Simulation summary

HSE06 predicts that PdNiCu4 in P4/mmm (remark: doubtful: it includes the strain energy of another functional's geometry) has a formation enthalpy of -0.01 eV per atom.
HSE12 gives the (100) face of Ge5Si in P21, monoclinic (film thickness: 11.8 Å, termination: H) a calculated minimum vertical band gap of 1.748 eV.